{"compound": "wurtzite Si₀.₅Ge₀.₅", "space_group": "P6₃mc, hexagonal", "system": "pressure: 1.5 GPa", "method": "r²SCAN", "volume per atom [Å³ per atom]": 20.9}